Task: estimate the r²SCAN+rVV10 result for Co_5 on clean rutile TiO$_{2}$(110) (lowest-energy structure found, unreacted with the surface) (remark: this method missed its lab check; depends on the slab's thickness).
Answer: E$_{bind}$ per atom, free-atom reference (positive = stable) 3.34 eV

Q: What does r²SCAN+rVV10 give for the reaction Si-O + NH3 → Si-NH2 + H-O of one molecule with one Si-O bond in low-density amorphous SiO$_{2}$ (for cleavage of one 1.63 Å bond chosen for its low transition- and final-state energies, with attack on Si bound to 4 O and the leaving O bridging 2 Si at 160°) (remark: the glass is a bond-switching model)?
A: The zero-point correction ΔE$_{ZPE}$ for the intact molecule adjacent to the bond before reaction (vs. isolated molecule and pristine glass) is 0.15 eV, the ΔZPE‡ relative to the separated gas molecule and glass host is 0.07 eV and the zero-point contribution to the energy of reaction (referenced to the isolated molecule and pristine glass) is 0.09 eV.

Task: estimate the PBEsol (partly with r²SCAN force constants) + T-matrix and Boltzmann transport result for interstitial As in wurtzite BeO in P63mc (charge +3, no free-carrier scattering, 1e20 defects/cm³, averaged over directions) (remark: the same calculation in r2SCAN missed its lab check on dopants that give free carriers; the defect's scattering is probably a little low).
Answer: loss of lattice thermal conductivity (LTC) at room temperature 74 % and additional thermal resistivity at room temperature 7.6 m K/kW

Q: What does RPBE//rev-vdW-DF2 give for CH3I adsorbed on Si-terminated Mo5Si3(110) (remark: the same calculation in rev-vdW-DF2 missed its lab check)?
A: The binding energy to the surface (negative if bound) is -0.12 eV and the ΔE$_{f}$ (vs. CH$_{4}$(g), HI(g), H$_{2}$(g)) is 0.61 eV.

Q: What does r²SCAN+rVV10//rev-vdW-DF2 give for the surface dissociation step SiH$_{3}$OCH(CH$_{3}$)$_{2}$* + * → SiH$_{2}$OCH(CH$_{3}$)$_{2}$* + H* on Si/Ti-terminated Ti$_{5}$Si$_{3}$(0001) (remark: the same calculation in rev-vdW-DF2 missed its lab check; run without spin, with rev-vdW-DF2's change with spin added; the program warned about an electronic state; the saddle has no imaginary mode on a rigid slab; the barrier may be too low, as DFT didn't follow the whole path; it probably has a faster way to split; the saddle is mainly another motion than the bond's breaking)?
A: The activation energy (E$_{a}$) relative to the adsorbed reactant state is 0.37 eV.

Task: estimate the DD-r²SCAN result for Sc substituting for Hf adjacent to a vacancy on the O sublattice in ferroelectric orthorhombic hafnium oxide (lowest-energy configuration for each charge state) (remark: not checked against measurements).
Answer: min eig(P$_{ij}$), elastic dipole tensor, q = -1, E$_{F}$ − E$_{VBM}$ = 0 (positive for expansion) -4.1 eV, intermediate principal double-force moment of the defect (elastic dipole, positive = expansive), charge -1, Fermi level at the top of the valence band -2.8 eV and largest principal value of the elastic dipole tensor in charge state -1 with the Fermi level at the VBM (positive for lattice expansion) 1.8 eV

Task: estimate the rev-vdW-DF2 result for an ordered monolayer of the amine C10H6F17N (R-NH2 → RNH2*, R = 1H,1H,2H,2H-perfluorodecyl) on clean Au(111) single-crystal surface (molecular coverage 2.29 nm⁻², 1 per periodic cell) (remark: this kind of calculation missed its lab check; without the herringbone reconstruction).
Answer: SAM thickness (uncoated surface's top atom to molecules' top atom, H atoms excluded) 10.4 Å

Task: estimate the r²SCAN with half a core hole result for an O atom (neighbours Ga at 1.85 Å (which has 4 O), Zn at 1.99 Å (3 O), Zn at 2.07 Å (3 O), Zn at 2.10 Å (4 O); 2.45 Å from the defect) at an O vacancy (charge 0; the missing O was bonded to 1 Ga and 3 Zn; nearest metals Ga at 1.4 Å, Zn at 1.7 Å, Zn at 1.7 Å, Zn at 2.3 Å and Zn at 3.3 Å) in amorphous oxide with a metal composition of In:Ga:Zn = 1:1:2 (remark: such values missed their lab check; a learned potential made the glass).
Answer: O K-edge onset energy relative to that of the same atom in the defect-free cell -0.43 eV and shift in the center of gravity of the O K-edge absorption relative to the same atom without the defect -0.29 eV